Simulation summary

P6_3mc InN with a substitutional C_In concentration of 8.9×10²⁰ cm⁻³ (2.78% of In sites), periodic array of neutral dopants, at the undoped r2SCAN lattice, second-lowest competing form, site symmetry 3m / r²SCAN (remark: not checked against measurements) / energy relative to the preferred form with site symmetry m: 0.98 eV / mean nearest-neighbor distance of C: 1.588 Å / shortest nearest-neighbor distance of C: 1.581 Å / longest nearest-neighbor distance of C: 1.590 Å / displacement of C from the lattice site: 0.02 Å
4H-SiC (P63mc) doped with oxygen to 1.3×10²¹ cm⁻³ (2.78% of the silicon sites), periodic array of neutral dopants, site beside 4 C (hexagonal), at the undoped r2SCAN lattice, third-lowest competing form, site symmetry 3m / r²SCAN (remark: not checked against measurements) / energy relative to the preferred form with site symmetry m: 0.40 eV / mean nearest-neighbor distance of O: 2.002 Å / shortest nearest-neighbor distance of O: 1.510 Å / longest nearest-neighbor distance of O: 2.166 Å / displacement of O from the lattice site: 0.34 Å
fluorine-doped 2H-WSe2 (P63/mmc) at a doping level of 6.7×10²⁰ atoms/cm³ (2.08% Se-site substitution), bulk layered crystal, periodic array of neutral dopants, at the undoped r2SCAN+rVV10 lattice, a competing form, site symmetry 3m / r²SCAN+rVV10 (remark: not checked against measurements) / energy relative to the preferred form with site symmetry m: 0.24 eV / mean nearest-neighbor distance of F: 2.306 Å / displacement of F from the lattice site: 0.34 Å / magnetic moment per dopant: 0.92 μB
As-substituted ZnO (P63mc, Zn-site dopant fraction 6.25%, dopant concentration 2.6×10²¹ cm⁻³), periodic array of neutral dopants, at the undoped r2SCAN lattice, a competing form, site symmetry 3m / r²SCAN (remark: not checked against measurements) / energy relative to the preferred form with site symmetry m: 0.86 eV / mean nearest-neighbor distance of As: 1.997 Å / shortest nearest-neighbor distance of As: 1.888 Å / longest nearest-neighbor distance of As: 2.034 Å / displacement of As from the lattice site: 0.20 Å